Simulation summary

Crystal & Case & Functional & Remark & Result \\
\hline
oxidation of the Ge-Sn bond in the GeSn cluster model Ge(OH)$_3$-SnH$_3$ by aqueous peracetic acid & 3 more waters included explicitly, 1 mol dm⁻³ etchant, oxidation proceeds stepwise & B3LYP-D4/C-PCM & this method missed its lab check; B3LYP-D4 and ωB97M-V disagree, so the saddle may be misplaced & Gibbs energy rise at 25 °C (between the two points that set ωB97M-V's barrier) 64.6 kJ/mol \\
clean Mo(110) surface & C atom (bonded to 2 H and 2 C; one of 2 alike) of intact adsorbed tricarbonyl(1,3-cyclohexadiene)ruthenium, at a coverage of 0.89/nm² & r2SCAN ΔSCF on r2SCAN+rVV10 geometries & its lab check passed, but had no case like this; a charge-transfer final state, so the main line may lie higher & core-level C 1s binding energy (from the Fermi level, calibrated to one measured line) 284.75 eV \\
a-InGaZnO (In:Ga:Zn = 4:2:3) & O atom (neighbours Ga at 1.86 Å (which has 4 O), Ga at 1.90 Å (4 O), In at 2.18 Å (5 O); 2.46 Å from the defect) at an O vacancy (charge 0; the missing O was bonded to 3 In; nearest metals In at 1.6 Å, In at 2.0 Å, In at 2.2 Å, Ga at 3.0 Å and Zn at 3.2 Å), 1 eV broadening, energies calibrated against the measured ZnO peak & r2SCAN with half a core hole & such values missed their lab check; a learned potential made the glass & onset of the O K-edge absorption (where the cross-section reaches 0.25 Mb) 531.85 eV; centroid of the O K-edge absorption (over 528 to 548 eV) 538.97 eV; peak energy of the O K-edge absorption (1st of 3 peaks) 536.1 eV; peak energy of the O K-edge absorption (2nd of 3 peaks) 537.8 eV; peak energy of the O K-edge absorption (3rd of 3 peaks) 547.1 eV \\
freestanding HfO$_2$ thin film with (111) orientation and 5 cation layers derived from the R3 bulk structure & indexed on a 5.1 × 5.1 × 5.1 Å cell, at -1.5% biaxial strain, bare, faces named by its polarization as cut & r2SCAN+rVV10 & not checked against measurements; the film left that phase as it relaxed, and what it became depends on the search & mean bond length in cation layer 1 (counted from the polarization's positive face) 2.158 Å; mean bond length in cation layer 2 (counted from the polarization's positive face) 2.149 Å; mean bond length in cation layer 3 (counted from the polarization's positive face) 2.148 Å; mean bond length in cation layer 4 (counted from the polarization's positive face) 2.149 Å; mean bond length in cation layer 5 (counted from the polarization's positive face) 2.158 Å \\
gaseous Ir(CH2CHCHCH2)Cp & - & PBE0-D3(BJ) & - & dipole moment 1.32 D; HOMO energy -5.71 eV; theoretical HOMO-LUMO gap 5.54 eV; zero-point energy 455.9 kJ/mol; standard entropy at 298 K 388 J/(mol K) \\
dissociative ionization of gas-phase ReO$_2$F$_3$ by electron impact to give ReO$_2$F$_2$⁺ + F + 2e⁻ & - & B2GP-PLYP-D3(BJ)//ωB97X-D3(BJ) & not checked against measurements & thermochemical threshold energy at 0 K 13.29 eV \\
α-cristobalite SiO$_2$ cut along the (101) plane and hydroxylated to 4.9 Q³ Si–OH groups per nm² & etch step (*O)2(*S)SiF + HF(g) + HF(g) → (*O)2SiF2 + *SH + HF(g) (HF breaking the Si-S back bond, with a second HF as the proton's relay; S in place of one of the site's O neighbours), cell area 1.63 nm² & transition-state theory on rev-vdW-DF2//r2SCAN+rVV10 & r2SCAN+rVV10 missed its lab check on barriers & log10 of the rate constant of crossing the barrier in s⁻¹ (from the adsorbed state, 25 °C) -7.5; log10 of the rate constant of crossing the barrier in s⁻¹ (from the adsorbed state, 250 °C) 0.6; log10 of the rate constant of crossing the barrier in s⁻¹ (from the adsorbed state, 600 °C) 4.9 \\
Ta$_2$O$_5$ with an amorphous structure & reaction Ta-O + H2 → Ta-H + H-O of one molecule with one Ta-O bond, representative scissile bond of 2.02 Å, attacked Ta center 6-fold coordinated by O, departing O 2-fold by Ta with a bond angle of 167° & PBE0-D3(BJ) on r2SCAN+rVV10 geometries & the same calculation in r2SCAN+rVV10 missed its lab check on reaction energies; a learned potential made the glass; other bonds change too; the search is unsure in glasses with a metal; reducing the cations instead may be far more favourable; the attacked bond doesn't fully break & reaction energy (from the free gas and the empty glass, negative if favourable) 1.23 eV \\
0.25 ML O(hcp)/Ru(0001)-(2×2) & surface Ru atom (bonded to 9 Ru, and to N of the adsorbate; 1.2 Å below the adsorbate-free surface's top heavy atom) beside reacted NF3 (split into FN (on Ru) and 2 × F (on Ru)), at a coverage of 0.99/nm² & r2SCAN+rVV10 & other products may be lower & shortest bond length Ru-Ru 2.59 Å; longest bond length Ru-Ru 2.72 Å; bond length Ru-N (to the adsorbate) 1.97 Å \\
Si(001)-(2×1):H with one C atom immediately below the reaction site, which is itself not part of the H coverage & reaction Cl* + H* → HCl(g) (recombinative desorption) at neighbouring atoms of two dimers in one row (Si-Cl and Si-H), 2.36 nm² supercell & r2SCAN+rVV10 & - & zero-point correction to the reaction energy (to the separated products) -0.08 eV \\
AlN(10-10), with one OH on each top Al and one H on each top N & band of the antisymmetric Al-N stretch of NH bonded to three Al (mixed with the skeletal bend at NH bonded to three Al; skeletal bend at Al bonded to three N and O; 9 modes per cell), 0.9 nm² cell & r2SCAN+rVV10 & not checked against measurements & infrared intensity (per cell, field normal to the surface) 2.0 km/mol \\
NH$_2$- and NH-covered beta-phase Si$_3$N$_4$(0001) (6.0 and 6.0 per nm², respectively) & O atom (in C5MoO5; bonded to C; 2.7 Å above the adsorbate-free surface's top heavy atom; one of 4 alike) of the adsorbed product of the step Mo(CO)6 → Mo(CO)5* + CO, at a coverage of 0.67/nm² & PBEsol ΔSCF on r2SCAN+rVV10 geometries & its lab check passed, but had no case like this; the product may have lower forms & core-level O 1s binding energy (from the vacuum level of the adsorbate-free surface, calibrated to one measured line) 537.29 eV \\